rev-vdW-DF2 gives BOC(CH3)(CHC(CH3)(O))_ad → acac_ad + B_ad on rhodium (211) (acac: acetylacetonate) a length of the breaking B-O bond in the transition state of 2.04 Å, a ν_imag of the transition state (magnitude, slab frozen) of 206 cm⁻¹, a net atomic Bader charges summed over the adsorbate in the transition state of -0.24 e and a zero-point vibrational energy correction to the forward reaction barrier of -0.03 eV.